DFT results

tetragonal AlZr2Sc in P4/mmm, #123, Hf on the Zr site, 1 in 16 | DFT (PBEsol) | substitution energy 0.13 eV
Sb6S4Se2Te3, neutral S-on-Se antisite (3-fold site) in a sheet, 30-atom cell | DFT (PBEsol) (remark: doubtful) | electron affinity (EA) 4.49 eV
monoclinic CrNbTe5 in P2_1/m, #11 | TM | average DOS within approximately ±0.4 eV of the Fermi level 0.294 states/eV per atom | spin polarisation in the vicinity of the Fermi level 23.21 % | highest spin moment of any atom 2.925 μB
rhombohedral PtK4P2 in R-3m, #166, neutral Pt antisite on the P site, 28-atom cell | r2SCAN+SOC | average DOS within approximately ±0.4 eV of the Fermi level 0.645 states/eV per atom
trigonal In2V4CN in P-3m1, #164, B on the N site, 1 in 4 | DFT-LDA | average DOS within approximately ±0.4 eV of the Fermi level 0.752 states/eV per atom
tetragonal ScLa4(110) surface in I4/mmm, #139, 10.2 Å film | DFT (PBEsol) | γ_surf 0.91 J m-2
Al5P3As2 in C2 | HSE06 hybrid DFT | calculated max. energy gap near EF 2.163 eV | calculated energy gap between occupied and unoccupied states 2.163 eV
tetragonal GaAu2MgBa in I-4m2, #119 | r2SCAN meta-GGA | average DOS within approximately ±0.4 eV of the Fermi level 0.506 states/eV per atom